First-principles data

rhombohedral Au₃NaK₂Sb₂ (space group No. 166) by PET-MAD-S 1.6 (machine-learned potential) (remark: doubtful: the cell and its end members may not have kept one structure) -> formation energy referenced to the R3̄m phases of K₃Au₃Sb₂ and Na₃Au₃Sb₂ 49.37 meV/atom
rhombohedral Au₃Na₂KSb₂ (space group No. 160) by PET-MAD-S 1.6 (machine-learned potential) (remark: doubtful: the cell and its end members may not have kept one structure) -> formation energy referenced to the R3̄m phases of K₃Au₃Sb₂ and Na₃Au₃Sb₂ 34.97 meV/atom